Simulation summary

Neutral C at an interstitial site in LaRh$_6$Se$_8$ (space group R$\bar{3}$) (supercell size: 30 atoms) was studied in r2SCAN+SOC, where its electronic density of states near the Fermi level (within about 0.4 eV) equals 0.392 states/eV per atom. Within r2SCAN meta-GGA, Ti$_4$Co (space group I4/m) is found to have an electronic density of states near the Fermi level (within about 0.4 eV) of 1.207 states/eV per atom. Within mBEEF, a neutral vacant Sn site in Cu$_2$ZnSnSeTe$_3$ (space group Cm) (supercell size: 32 atoms) is found to have an electronic density of states near the Fermi level (within about 0.4 eV) of 0.454 states/eV per atom. Within optB88-vdW, TaNiCuZn (space group F$\bar{4}$3m) is found to have an electronic density of states near the Fermi level (within about 0.4 eV) of 0.457 states/eV per atom.